1. AlNaSe2 (I-42d): GW (G₀W₀@r²SCAN) calculated energy band gap 4.29 eV